PET-OMat-S (machine-learned potential) predicts that In2PSb (I-42d) has an elastic constant C44 of 34.12 GPa, a Poisson's ratio (Hill average) of 0.274, a Vickers hardness (empirical estimate) of 3.704 GPa, a longitudinal speed of sound in a polycrystal of 3.925 km/s, a transverse speed of sound in a polycrystal of 2.191 km/s and an elastic Debye temperature of 231.0 K.
PBEsol predicts that tetragonal intermetallic W2RhCo (I4/mmm) has a calculated band gap of 0.0 eV.
PBEsol predicts that orthorhombic yttrium scandium indium nitride YSc2InN4 (Pmmm) ((010) in-plane biaxial strain of +2.25%, no out-of-plane cell relaxation) has an energy relative to the unstrained cell of 16.43 meV/atom and a mean in-plane stress, positive in tension of 9.139 GPa.
PET-OMat-S (machine-learned potential) predicts that rhombohedral lanthanum scandium gallium nitride LaSc3GaN5 (R3m) (remark: without LO-TO splitting) has a top optical phonon of 598 cm-1.
MS1 predicts that trigonal InBNP (P3m1) has a calculated smallest direct gap of 0.153 eV.
HSE06 predicts that CaAuAs (P-6m2) (+4.5% uniaxial strain along [1-100], other dimensions held) has a calculated band gap of 0.0 eV.
LDA predicts that rhombohedral Ga4PAs2Sb (R3m) (remark: doubtful: it includes the strain energy of another functional's geometry) has an energy of formation of -0.3 eV/atom.
r²SCAN gives orthorhombic titanium nickel palladium germanide Ti3NiPd2Ge3 (Amm2) (+3% strain applied along the [100] axis) a volume of 15 Å³/atom.